Calculated properties

We ran r2SCAN meta-GGA on a (0001)-oriented surface of NpI3 (neptunium triiodide) (space group P6_3/m) (9.1 Å film) (remark: not the ground state) and found that its γ_surf is 0.04 J m⁻². When In2SnTeO8 (010) (space group Cmmm) (7.0 Å film) is calculated with r2SCAN meta-GGA, the γ_surf is 0.58 J m⁻². When RbAu2AsS4 (010) (space group I222) (11.8 Å film) is calculated with HISS (remark: doubtful: it includes the strain energy of another functional's geometry), the γ_surf is 0.08 J m⁻². When HfNb2Mo (110) (space group P4/mmm) (9.1 Å film) is calculated with DFT (PBEsol), the γ_surf is 2.23 J m⁻². When Zr2O (001) (space group P4_2/mnm) (6.5 Å film) is calculated with SevenNet-0 (machine-learned potential), the γ_surf is 1.36 J m⁻². When the (001) surface of Hf5Bi4 (space group I4/m) (5.7 Å film) is calculated with r2SCAN meta-GGA, the γ_surf is 1.13 J m⁻². When a (010)-oriented surface of bowieite (rhodium(III) sulfide) (8.9 Å film) is calculated with r2SCAN meta-GGA, the γ_surf is 1.25 J m⁻². We ran DFT-LDA on Ni2GaP (001) (space group P2_1/c) (7.8 Å film) (remark: doubtful: it includes the strain energy of another functional's geometry) and found that its γ_surf is 2.17 J m⁻². We ran MACE-MPA-0 (machine-learned potential) on Ti2Pd2AlSb (110) (space group I-42d) (6.4 Å film) and found that its γ_surf is 1.22 J m⁻². When Ba2Ag2AsSb (11-20) (space group P-6m2) (7.0 Å film) is calculated with r2SCAN+D3(BJ)-ATM, the γ_surf is 0.89 J m⁻². We ran LDA (VWN) on TiZn (101) (space group P4/mmm) (13.5 Å film) (remark: doubtful: it includes the strain energy of another functional's geometry) and found that its γ_surf is 2.06 J m⁻². We ran DFT (PBEsol) on the (100) surface of BaScSi (space group P4/nmm) (9.5 Å film) and found that its γ_surf is 0.92 J m⁻². We ran DFT (PBEsol) on VSn2 (0001) (space group P6_222) (7.3 Å film) and found that its γ_surf is 1.07 J m⁻². When Cs2VOF5 (100) (space group I4mm) (9.3 Å film) is calculated with AM05, the γ_surf is 0.13 J m⁻². We ran MACE-MPA-0 (machine-learned potential) on FeCoSi (010) (space group Pnma) (3.7 Å film) and found that its γ_surf is 2.20 J m⁻². When a (11-20)-oriented surface of Tl2GeF6 (thallium hexafluorogermanate) (space group P-3m1) (11.6 Å film) is calculated with DFT-LDA (remark: doubtful: it includes the strain energy of another functional's geometry), the γ_surf is 0.36 J m⁻².